Calculated properties

Q: What does r2SCAN meta-GGA give for InAs (F-43m) with C on 6.25% of the In sites (1.1×10²¹ cm⁻³) (periodic array of neutral dopants, at the undoped r2SCAN+rVV10 lattice, site symmetry -43m) (remark: not checked against measurements)?
A: The average C nearest-neighbor distance is 2.150 Å, the magnitude of the C off-centring from the lattice site is 0.00 Å and the average bond length of the replaced host atom before doping is 2.634 Å.

Q: What does r2SCAN meta-GGA give for Si₃Ge (P-4m2) doped with carbon to 2.5×10²⁰ cm⁻³ (2.08% of the germanium sites) (chemically ordered alloy, ordered neutral dopants, lattice constants fixed at pristine r2SCAN values, dopant site symmetry -42m) (remark: not checked against measurements)?
A: The average C nearest-neighbor distance is 2.020 Å, the magnitude of the C off-centring from the lattice site is 0.00 Å and the average bond length of the replaced host atom before doping is 2.396 Å.

Task: estimate the r2SCAN meta-GGA result for heavily doped GaAs (F-43m) with 3.7% substitution of As by C ([C] = 8.1×10²⁰ cm⁻³) (periodically repeated neutral impurity with -43m point symmetry, at the pure host's r2SCAN lattice constants) (remark: not checked against measurements).
Answer: average C nearest-neighbor distance 2.068 Å, magnitude of the C off-centring from the lattice site 0.00 Å and average bond length of the replaced host atom before doping 2.454 Å

Q: What does r2SCAN meta-GGA give for heavily doped InAs (F-43m) with 1.56% substitution of In by C ([C] = 2.8×10²⁰ cm⁻³) (dopants: neutral and periodic, lattice: undoped r2SCAN+rVV10, site symmetry: -43m) (remark: not checked against measurements)?
A: The average C nearest-neighbor distance is 2.145 Å, the magnitude of the C off-centring from the lattice site is 0.00 Å and the average bond length of the replaced host atom before doping is 2.634 Å.

Task: estimate the r2SCAN meta-GGA result for SiGe (F-43m) with C on 0.926% of the Si sites (2.2×10²⁰ cm⁻³) (ordered alloy, periodic array of neutral dopants, at the undoped r2SCAN lattice, site symmetry -43m) (remark: not checked against measurements).
Answer: average C nearest-neighbor distance 2.100 Å, magnitude of the C off-centring from the lattice site 0.00 Å and average bond length of the replaced host atom before doping 2.402 Å